DD-RSH-CAM predicts that Rb4OCl2 (space group I4/mmm) has a computed smallest direct gap of 3.738 eV. r2SCAN+SOC predicts that ordered Ba0.25Sr0.75Si0.25Ge0.75 (space group Pmm2) has a density of electronic states g(E) within roughly 0.2 eV on either side of the Fermi level of 0.280 states/eV per atom. HSE12s+SOC predicts that Sn3ZnRu4La2 (space group P-4m2) has a density of electronic states g(E) within roughly 0.2 eV on either side of the Fermi level of 0.359 states/eV per atom. HSE06 predicts that MgCo2Al3 (space group P4/mmm) (remark: doubtful: it includes the strain energy of another functional's geometry) has an enthalpy of formation of -0.25 eV atom⁻¹. WC predicts that SbRhF6 (space group R-3) has a cell volume per atom of 15.4 Å^3/atom. LDA gives RuLaNaH6 (space group F-43m) a m_e* of 0.69 m_e. r2SCAN+rVV10 predicts that Cu4BaAs2 (space group R-3m) has a density of electronic states g(E) within roughly 0.2 eV on either side of the Fermi level of 0.234 states/eV per atom. r2SCAN predicts that V2LuYSe8 (space group I-4) (-0.75% isotropic strain within the (001) plane) (remark: without LO-TO splitting) has a maximum zone-center phonon frequency (no LO-TO splitting) of 353 cm^-1. WC predicts that Ni4ZrTi2Sb4 (space group I-42m) (applied [100]–[001] shear of +3%) has a computed energy band gap of 0.70 eV. HISS predicts that TaZrSi2 (space group P2_1/m) has a cell volume per atom of 16.0 Å^3/atom. TPSS gives ZrIn2Zn (space group I4/mmm) a density of electronic states g(E) within roughly 0.2 eV on either side of the Fermi level of 0.690 states/eV per atom and an average band velocity magnitude at E_F of 4.724 10⁵ m/s. PET-OMAD-S (machine-learned potential) predicts that Al3PSb2 (space group P3m1) (ε_[0001] = -1.6%, uniaxial) has an average lattice thermal conductivity at 300 K of 17.68 W m⁻¹ K⁻¹, an in-plane (⊥ c) lattice thermal conductivity at 300 K of 19.70 W m⁻¹ K⁻¹, a lattice contribution to the c-axis thermal conductivity at 300 K of 13.65 W m⁻¹ K⁻¹ and a κ_l,avg (300 K, no isotope scattering) of 17.90 W m⁻¹ K⁻¹. SCAN+rVV10 gives ordered Ga0.8Al0.2P0.6As0.4 (space group R3m) a computed energy band gap of 1.43 eV. HSE06 predicts that Fe3Cd2Si (space group R-3m) (ε_biax = +2.4% in the (0001) plane, all other strains zero) (remark: doubtful) has an E(ε) − E(0) of 13.01 meV per atom. TM gives AlHf4PC2 (space group P-6m2) a density of electronic states g(E) within roughly 0.2 eV on either side of the Fermi level of 0.395 states/eV per atom. PBEsol gives CuPtY2 (space group Fm-3m) a density of electronic states g(E) within roughly 0.2 eV on either side of the Fermi level of 0.626 states/eV per atom, an average band velocity magnitude at E_F of 5.384 10⁵ m/s, a G_VRH of 38.52 GPa, a VRH-averaged elastic modulus E of 102.5 GPa, a C11 of 148.0 GPa and a C12 of 77.81 GPa.